Calculated properties

Q: What does PBEsol on r²SCAN+rVV10 geometries give for a Pca2_1 Hf0.5Zr0.5O2 (111) slab in vacuum (5 cation layers) (c-axis polarization, alternating hafnium and zirconium planes, HF uptake of 1 per 45 Å² per side) (remark: not checked against measurements; sensitive to the arrangement of H)?
A: The vacuum level offset ΔE_vac (positive polar face minus negative polar face) is -1.36 eV.